Simulation summary

We ran PET-OMAD-S (machine-learned potential) on Ca$_2$In (space group P-62m) and found that its G$_{VRH}$ is 14.76 GPa, its modulus of elasticity (Hill average) is 37.77 GPa, its elastic tensor component C$_{11}$ is 51.74 GPa, its elastic tensor component C$_{12}$ is 18.45 GPa, its elastic tensor component C$_{13}$ is 22.91 GPa and its elastic tensor component C$_{33}$ is 31.03 GPa.

When Hf$_2$O$_8$SnZr (space group P-42m) is calculated with mBEEF, the cell volume per atom is 11.2 Å3/atom.

We ran DFT (r2SCAN) on Cu$_8$In$_2$PbSb$_4$Sn (space group Cmmm) and found that its formation energy from the elements is 0.23 eV/atom.

We ran hybrid DFT (HSE06) on Hg$_2$SSe$_3$Zn$_2$ (space group P-42$_1$m) and found that its calculated VBM–CBM gap is 0.97 eV.

We ran SevenNet-l3i5 (machine-learned potential) on La2V2C3 (space group C2/m) and found that its lowest zone-centre optic mode frequency (negative when imaginary) is 86.30 cm-1.

When MoTaV (space group Imma) (+1.2% shear strain between [010] and [001]) is calculated with DFT (r2SCAN), the mean NN distance is 2.701 Å, the shortest Mo–neighbor distance in the first coordination shell is 2.553 Å and the maximum first-shell Mo–neighbour separation r$_{max}$ is 2.575 Å.

We ran B1WC on Ba$_3$OP$_2$Zn (space group P4/mmm) and found that its calculated minimum direct energy gap is 1.328 eV.

We ran CHGNet 0.3.0 (machine-learned potential) on Ba$_3$Ni$_2$O$_{12}$P$_2$Sr (space group P-4m2) and found that its incompressibility is 155 GPa.

We ran revTPSS on InN$_4$SnZr$_4$ (space group Cm) and found that its near-Fermi-level density of states (DOS, window half-width ≈ 0.2 eV) is 0.326 states/eV per atom.

We ran HSE06+D3(BJ) on ZrTeS4 (space group P2/m) and found that its calculated minimum direct energy gap is 1.579 eV.

We ran DFT (r2SCAN) on AlCHf$_4$N$_4$ (space group I4mm) (on the lattice of Hf4CrCN4) and found that its mean NN distance is 2.150 Å and its ⟨d⟩ from the Al site to its 6 NNs is 2.173 Å.

When AuCrMn$_2$N (space group P4/mmm) is calculated with DFT (r2SCAN) (remark: doubtful), the G$_{VRH}$ is 85.19 GPa, the modulus of elasticity (Hill average) is 213.6 GPa, the elastic tensor component C$_{11}$ is 251.4 GPa, the elastic tensor component C$_{12}$ is 86.65 GPa, the elastic tensor component C$_{13}$ is 92.92 GPa and the elastic tensor component C$_{33}$ is 251.5 GPa.

When As$_4$Ga$_3$In$_2$Sb (space group I-4m2) is calculated with SCAN (remark: doubtful: it includes the strain energy of another functional's geometry), the formation energy from the elements is -0.27 eV/atom.

We ran DFT (r2SCAN) on FeNiPd$_2$ (space group P4/mmm) (+2% biaxial strain in the (001) plane, other dimensions held) and found that its ⟨σ$_∥$⟩ (tension positive) is 7.184 GPa.

We ran DFT (r2SCAN) on La$_2$Mg$_2$Pt$_3$ (space group R-3m) and found that its formation energy from the elements is -0.93 eV/atom.

We ran SOGGA on BaCrF6 (space group R-3m) (spins alternating (0001) planes) and found that its largest single-site spin moment (m$_{max}$) is 1.891 μB.